YGaN2 (space group R-3m)
functional: PW91
direction-averaged hole mass m_h (harmonic mean): 0.695 m_0

GaBP2 (space group P3m1, No. 156), +1.6% biaxial strain parallel to (0001)
functional: DFT-PBEsol
direction-averaged hole mass m_h (harmonic mean): 0.316 m_0
E_strain: 6.142 meV per atom
mean biaxial stress (tension positive): 3.891 GPa

AlIn2N3 (space group Cmc2_1, No. 36), -2.4% biaxial strain parallel to (100)
functional: GLLB-SC
direction-averaged hole mass m_h (harmonic mean): 0.535 m_0

HgLu2S4 (space group Fd-3m, No. 227)
functional: DFT-PBE
direction-averaged hole mass m_h (harmonic mean): 0.245 m_0
arithmetic mean of the Voigt and Reuss shear moduli: 23.53 GPa
Hill Young's modulus E_H: 62.87 GPa
elastic constant C11: 85.07 GPa
elastic constant C12: 53.37 GPa

CaCO3 (space group Pnma, No. 62), -0.8% biaxial strain parallel to (001)
functional: DFT (LDA)
direction-averaged hole mass m_h (harmonic mean): 2.562 m_0

cubic ZnKF3
functional: DFT-PBE
remark: doubtful
direction-averaged hole mass m_h (harmonic mean): 1.108 m_0

PbGeZr2O6 (space group P4/mmm)
functional: DFT-PBEsol
remark: doubtful
direction-averaged hole mass m_h (harmonic mean): 1.722 m_0

TiSiC2 (space group R3m)
functional: DFT-PBEsol
direction-averaged hole mass m_h (harmonic mean): 1.373 m_0

NiLuP (space group F-43m, No. 216)
functional: DFT (LDA)
direction-averaged hole mass m_h (harmonic mean): 0.235 m_0

GaScAs2 (space group P3m1, No. 156)
functional: rSCAN
direction-averaged hole mass m_h (harmonic mean): 0.238 m_0

InScN2 (space group R-3m, No. 166), uniaxial strain ε = +3% along [0001]
functional: optB88-vdW
direction-averaged hole mass m_h (harmonic mean): 0.444 m_0

Mg4CdO5 (space group R-3m)
functional: DFT-r2SCAN
remark: doubtful
direction-averaged hole mass m_h (harmonic mean): 1.014 m_0

Br2Cl3F3 (space group Cm)
functional: PBE+D3(BJ)
remark: doubtful
direction-averaged hole mass m_h (harmonic mean): 3.662 m_0

CuLi2ClBr2 (space group P3m1, No. 156)
functional: DFT-PBE
remark: doubtful
direction-averaged hole mass m_h (harmonic mean): 2.105 m_0

LaScAl2O6 (space group R32)
functional: DFT-PBE
direction-averaged hole mass m_h (harmonic mean): 0.994 m_0

InPS4 (space group I-4, No. 82)
functional: optB88-vdW
direction-averaged hole mass m_h (harmonic mean): 0.844 m_0

Nb2LiNaO6 (space group R3, No. 146), -1% biaxial strain parallel to (0001)
functional: DFT-r2SCAN
direction-averaged hole mass m_h (harmonic mean): 2.368 m_0

ZrSn2N4 (space group Pm)
functional: DFT-PBEsol
remark: doubtful
direction-averaged hole mass m_h (harmonic mean): 1.670 m_0

TaSbO5 (space group I4mm, No. 107)
functional: DFT-PBE
remark: doubtful
direction-averaged hole mass m_h (harmonic mean): 1.542 m_0

ScLuO3 (space group P3m1, No. 156)
functional: DFT (LDA)
direction-averaged hole mass m_h (harmonic mean): 0.766 m_0

BeCd2HgTe4 (space group Pm), +1.5% biaxial strain in the (010) plane
functional: AM05
direction-averaged hole mass m_h (harmonic mean): 0.142 m_0

Al6P3As2Sb (space group Cm, No. 8)
functional: DFT-PBEsol
remark: doubtful: it relaxed to a cell whose proportions differ from the given one's by over 8%
direction-averaged hole mass m_h (harmonic mean): 0.285 m_0

Ti2SrBaO6 (space group P4/mmm, No. 123), -0.5% biaxial strain parallel to (110)
functional: GLLB-SC
remark: doubtful
direction-averaged hole mass m_h (harmonic mean): 1.295 m_0

CsRbLi4Cl6 (space group C2/m)
functional: DFT-PBEsol
direction-averaged hole mass m_h (harmonic mean): 1.138 m_0

GeSi2O6 (space group C222), +1% uniaxial strain along [100]
functional: DFT-PBE
remark: doubtful
direction-averaged hole mass m_h (harmonic mean): 2.779 m_0

BiNa2SbO6 (space group R3, No. 146)
functional: SCAN
remark: doubtful
direction-averaged hole mass m_h (harmonic mean): 5.981 m_0

KSrCO3F (space group P-6m2)
functional: GLLB-SC
remark: doubtful
direction-averaged hole mass m_h (harmonic mean): 1.925 m_0

HfNF (space group F-43m, No. 216)
functional: DFT (LDA)
remark: doubtful
direction-averaged hole mass m_h (harmonic mean): 1.087 m_0

zinc-blende CdSe
functional: DFT-PBE
direction-averaged hole mass m_h (harmonic mean): 0.150 m_0
measured: CdSe (P63mc): hole mass 0.6 m_e

Ga3ScO6 (space group Cm, No. 8), (001) plane strained biaxially by +3%, remaining dimensions unchanged
functional: DFT-r2SCAN
remark: doubtful
direction-averaged hole mass m_h (harmonic mean): 1.299 m_0

Al4In2NP5 (space group Cm, No. 8)
functional: DFT-r2SCAN
direction-averaged hole mass m_h (harmonic mean): 0.278 m_0

MoW3Se8 (space group Pmm2, No. 25)
functional: GLLB-SC
direction-averaged hole mass m_h (harmonic mean): 0.917 m_0